{"formula": "ZnTe (F-43m) with Cu on 3.12% of the Zn sites (5.6×10²⁰ cm⁻³)", "case": "periodic array of neutral dopants, at the undoped r2SCAN+rVV10 lattice, no spin-orbit coupling", "xc": "LAK on r²SCAN geometries", "remark": "not checked against measurements", "band velocity relative to the undoped band's (corrected for the array's band folding, at the Fermi surface)": 0.91, "spectral weight kept by the unfolded band (at the Fermi surface) [%]": 73, "share of the band on Cu (at the Fermi surface) [%]": 17, "share of the band on the replaced atom before doping (at the Fermi surface) [%]": 0.6}
{"formula": "isolated Al adatom at the A step of stepped Zr(0001) (square microfacet)", "xc": "transition-state theory on RPBE with PBEsol's prefactor", "remark": "the same calculation in r2SCAN+rVV10 missed its lab check on barriers; the slab's magnetism may be an artefact", "rate per path of hopping along the step's foot (25 °C) [s⁻¹]": 64000, "rate per path of hopping along the step's foot (100 °C) [s⁻¹]": 2.4e+06, "rate per path of hopping along the step's foot (250 °C) [s⁻¹]": 1.5e+08, "rate per path of hopping along the step's foot (400 °C) [s⁻¹]": 1.5e+09}
{"formula": "m-HfO₂", "case": "Nb_Hf–C_O, charge -2, spin 1/2, on the O site with 4 Hf at a mean 2.20 Å, about C1 symmetry, nucleus: Hf with 6 O at 2.08 to 2.29 Å and 1 C at 2.17 Å, 3.88 Å from the atom with the most spin", "xc": "DD-PBE0 on HSE06 geometries", "remark": "hardly checked against measurements for such a metal; the isotropic part lacks core polarization", "isotropic ¹⁷⁷Hf hyperfine coupling a [MHz]": 9.95, "axial ¹⁷⁷Hf hyperfine coupling b (A∥ = a + 2b) [MHz]": 0.68}
{"formula": "gallium zinc oxide (amorphous, 2 Ga per 1 Zn)", "case": "O atom (bonded to 3 Ga; 3.00 Å from the defect) at an O vacancy (charge 0; the missing O was bonded to 2 Ga and 1 Zn; nearest metals Ga at 1.4 Å, Ga at 1.7 Å, Zn at 2.3 Å, Ga at 3.1 Å and Ga at 3.1 Å)", "xc": "r2SCAN meta-GGA", "remark": "such values missed their lab check; a learned potential made the glass", "quadrupole coupling C_Q of ¹⁷O [MHz]": 5.69, "field-gradient asymmetry η": 0.17}
{"formula": "H–Si(100)(2×1) with one Si–H bond per dimer atom", "case": "band of the Ru-C stretch of CH bonded to two C and Ru (mixed with the skeletal bend at CH bonded to two C and Ru; one mode per cell) at the reacting site after the step Si-H* + Ru(EtCp)(dmpd) → Si-Ru(EtCp)* + Hdmpd (dmpd = 2,4-dimethylpentadienyl), lateral cell size 1.2 nm²", "xc": "DFT (PBEsol)", "remark": "the product may have lower forms", "harmonic wavenumber [cm-1]": 419}
{"formula": "Ru(CH₂CHCHCH₂)(CO)₃/HCHO process for Ru, Ru(CH₂CHCHCH₂)(CO)₃(g) + 4 HCHO(g) → Ru(s) + 2 C₂H₂(g) + 7 CO(g) + 5 H₂(g)", "xc": "CCSD(T) with measured sublimation enthalpies", "reaction enthalpy at 298 K [eV]": 5.32}
{"formula": "interstitial hydrogen near the interfaces of SiO₂ with the two polar faces of 4H-SiC (model 3)", "case": "2.3 Å into the 4H-SiC from interface 2, the C face, (000-1), of 4H-SiC against SiO2, bonded to 1 C at charge +1, bonded to 3 Si at charge -1", "xc": "TASK", "remark": "one site in one model; shallow levels aren't counted; its depth differs with its charge", "stable charge with the Fermi level at the VBM of 4H-SiC [e]": 1, "stable charge with the Fermi level at the CBM of 4H-SiC [e]": -1}
{"formula": "isolated Re atom on defective free-standing ML 1H-MoSe₂ (one V_Se, upper Se sublayer)", "case": "at the top of the penetration barrier", "xc": "r²SCAN+rVV10", "remark": "the top is a crossing of two electronic states", "deformation energy of the sheet [eV]": 0.58}
{"formula": "uncovered monoclinic WO₃(001)", "case": "reaction TiCl4 → TiCl3* + Cl* (dissociative adsorption), 1.08 nm² slab cell", "xc": "r²SCAN+rVV10", "remark": "this method missed its lab check on barriers", "activation barrier (from the adsorbed state) [eV]": 0.45, "transition-state energy (relative to the separated reactants) [eV]": -0.68, "reverse barrier [eV]": 0.13, "overall barrier (largest rise from any state to a later one) [eV]": 0.45}
{"formula": "cubic MgO(111) surface", "sg": "Fm3̄m", "case": "O termination, Mg site 0.88 Å deeper than the outermost atom, 17.0 Å slab with Mg-terminated back face, cleaved at a 1.21 Å interplanar gap, geometry optimized with 1×1 periodicity", "xc": "r2SCAN meta-GGA", "remark": "may depend on the slab's thickness", "outward displacement from the bulk site [Å]": 0.04, "lateral displacement from the bulk site [Å]": 0.00, "Bader charge [e]": 1.66, "shortest Mg-O distance [Å]": 1.926, "atomic magnetic moment [μB]": 0.00}
{"formula": "magnesium and molybdenum co-doped GaN, hexagonal BN-like polymorph with planarity enforced, 12.5% and 4.17% of cation sites respectively", "case": "fully relaxed Ga₄₀Mg₆Mo₂N₄₈ supercell, one special quasi-random structure", "xc": "r2SCAN meta-GGA", "remark": "not checked against measurements", "lattice constant a [Å]": 3.343, "lattice constant c [Å]": 4.677}
{"formula": "gaseous MoHCp2Br", "xc": "ωB97X-D3(BJ)", "dipole moment [D]": 5.43}
{"formula": "amorphous In-Ga-Zn-O (In:Ga:Zn = 2:1:2)", "case": "O atom (bonded to 1 In, 1 Ga and 1 Zn; 2.67 Å from the defect) at interstitial H (charge -1; as H on metal; nearest metals In at 1.8 Å, In at 2.2 Å, Ga at 2.7 Å, Zn at 2.8 Å and Ga at 2.9 Å)", "xc": "LAK on r²SCAN geometries", "remark": "such values missed their lab check; a learned potential made the glass; usually not the lowest form at this charge", "quadrupole coupling C_Q of ¹⁷O [MHz]": 3.90}
{"formula": "gaseous Rh(CH3CH2O)F5", "xc": "ωB97M-V//ωB97X-D3(BJ)", "remark": "spin-contaminated; a ground state's spin is unsure; a species has a lower, rearranged form", "energy of the quartet relative to the doublet [kJ/mol]": 0.7}
{"formula": "clean hexagonal La₂O₃(0001)", "case": "band of the antisymmetric La-O stretch of O bonded to three La and Si (2 modes per cell) at the reacting site after the step SiMe3(NMe2) → SiMe3* + NMe2*, lateral cell size 1.2 nm²", "xc": "DFT (PBEsol)", "remark": "such values missed their lab check in r2SCAN+rVV10; the product may have lower forms; less sure, as it couples to atoms that were held", "harmonic wavenumber (intensity-weighted mean) [cm-1]": 333}
{"formula": "indium gallium oxide (amorphous, 1 In per 5 Ga)", "case": "O atom (bonded to 2 In and 1 Ga at 1.92 to 2.05 Å), pristine, quenched model 7", "xc": "LAK on r²SCAN geometries", "remark": "such values missed their lab check; a learned potential made the glass", "quadrupole coupling C_Q of ¹⁷O [MHz]": 5.63}
{"formula": "SiH3CH3 adsorbed on Si-terminated NbSi2(10-12) precovered with 13.7 Si per nm²", "case": "1.53 nm² cell", "xc": "rev-vdW-DF2", "remark": "the layer has a lower arrangement that the search missed", "net Bader charge on the adsorbate [e]": -0.04, "work function change on adsorption [eV]": -0.10, "highest harmonic wavenumber of the adsorbate [cm-1]": 3023}
{"formula": "Pca2₁ Hf₀.₅Zr₀.₅O₂ with 6.25% Sc on cation sites and 3.12% H on anion sites", "case": "zero stress, one Hf₁₅Zr₁₅Sc₂O₆₂H₂ SQS supercell, best unconstrained minimum-energy path found for switching 32 f.u.", "xc": "HSE06 on r²SCAN+rVV10 geometries", "remark": "not checked against measurements", "switching barrier [meV per formula unit]": 58.9}
{"formula": "α-cristobalite SiO₂(101) with a single-silanol density of 4.9 nm⁻²", "case": "band of the O-H stretch of hydrogen-bonded OH bonded to Si (one mode per cell) at the reacting site after the step O-H* + MoCl5 → O-MoCl4* + HCl, lateral cell size 1.6 nm²", "xc": "r²SCAN+rVV10", "remark": "such values missed their lab check in r2SCAN+rVV10; the product may have lower forms; rough for a hydrogen-bonded group", "anharmonic wavenumber (Morse estimate) [cm-1]": 3411}
{"formula": "β-Si₃N₄(101̄0) with surface group densities of 4.5 nm⁻² for NH₂ and 4.5 nm⁻² for NH", "case": "etch step (*N)3Si(NH2) + HCl(g) → (*N)2SiCl(NH2) + *NH (HCl breaking the Si-N back bond), periodic slab with a lateral area of 1.32 nm²", "xc": "transition-state theory on RPBE//r²SCAN+rVV10", "remark": "r2SCAN+rVV10 missed its lab check on barriers; a higher saddle may lie on the way; a proton is already shared or passed in the adsorbed state; the saddle covers only a later part of the step", "log10 of the rate constant of crossing the barrier in s⁻¹ (from the adsorbed state, 25 °C)": -24.6, "log10 of the rate constant of crossing the barrier in s⁻¹ (from the adsorbed state, 250 °C)": -8.7, "log10 of the rate constant of crossing the barrier in s⁻¹ (from the adsorbed state, 600 °C)": -0.2}
{"formula": "hexagonal V₂AlC", "sg": "P6₃/mmc", "case": "point defect Cd_Al", "xc": "optB86b-vdW on r²SCAN geometries", "remark": "not checked against measurements", "solution energy (against bulk Cd and bulk Al) [eV]": 1.17}
{"formula": "Ge(100)-(2×1), with one H on each dimer atom", "case": "Si atom (in Cl5Si2; bonded to 3 Cl and Si) of the adsorbed product of the step Ge-H* + Si2Cl6 → Ge-Si(SiCl3)Cl2* + HCl (SiCl3 = trichlorosilyl), coverage 0.78 per nm²", "xc": "HSE06 ΔSCF on r²SCAN+rVV10 geometries", "remark": "not checked against measurements; the product may have lower forms", "core-level Si 2p3/2 binding-energy shift (relative to Si bonded to 3 Cl and Si in gaseous Si2Cl6) [eV]": -1.77}
{"formula": "Lu-substituted polar orthorhombic Hf₀.₅Zr₀.₅O₂ with Lu on 6.25% of cation sites and 1.56% of the O sites vacant to compensate it", "case": "in-plane lattice fixed to the polar phase's (001) plane at +2% biaxial strain, most stable orientation of this phase, one Hf₁₅Zr₁₅Lu₂O₆₃ special quasirandom structure", "xc": "HSE06 on r²SCAN+rVV10 geometries", "remark": "not checked against measurements", "highest filled level relative to the polar Pca21 film's (aligned at the anions) [eV]": -0.02, "lowest empty level relative to the polar Pca21 film's (aligned at the anions) [eV]": 0.04}
{"formula": "elementary step MoBr₄(ads) + H(ads) → MoBr₃(ads) + HBr(ads) on tetragonal MoSi₂(112) (Si termination) precovered with 7.3 H nm⁻²", "case": "simulation cell of 1.24 nm² in the surface plane", "xc": "harmonic transition-state theory on rev-vdW-DF2", "remark": "this method missed its lab check on clean surfaces' barriers; the surface itself rearranges; the layer rearranges into a higher form than its reference, and a lower one may exist; only an estimate, as no saddle converged; may be too fast, as any rise to the separated fragments isn't counted", "log10 of the forward rate constant in s⁻¹ (200 °C, per site at unit coverages)": -5.9, "log10 of the forward rate constant in s⁻¹ (300 °C, per site at unit coverages)": -2.4, "log10 of the forward rate constant in s⁻¹ (400 °C, per site at unit coverages)": 0.1}